Computed values

r2SCAN+rVV10 predicts that monoclinic VPt2Se6 (space group P2_1/m) has an abs(m_spin) on V (SOC) of 1.34 μB and a total spin mag. moment incl. SO coupling of 1.11 μB per formula unit.

r2SCAN gives Co2RhIr9 (space group P4/mmm) an abs(m_spin) on Co (SOC) of 1.98 μB.

r2SCAN+rVV10 gives rhombohedral Np3LaRb4S8 (space group R-3m) an abs(m_spin) on Np (SOC) of 3.52 μB and a total spin mag. moment incl. SO coupling of 11.63 μB per formula unit.

r2SCAN predicts that tetragonal Pt6FeMo (space group P4/mmm) has an abs(m_spin) on Mo (SOC) of 0.45 μB and an abs(m_spin) on Fe (SOC) of 3.51 μB.

r2SCAN predicts that tetragonal RuTlKF6 (space group I-4m2) has an abs(m_spin) on Ru (SOC) of 1.14 μB.

r2SCAN gives hexagonal Sn3Ce5 (space group P6_3/mcm) an abs(m_spin) on Ce (SOC) of 1.23 μB and a total spin mag. moment incl. SO coupling of 7.97 μB per formula unit.

r2SCAN+U gives orthorhombic FeBi12O20 (space group I222) an abs(m_spin) on Fe (SOC) of 3.15 μB and a total spin mag. moment incl. SO coupling of 3.99 μB per formula unit.

r2SCAN+U gives monoclinic NpIn2Br4Cl2 (space group C2/m) an abs(m_spin) on Np (SOC) of 2.75 μB and a total spin mag. moment incl. SO coupling of 2.88 μB per formula unit.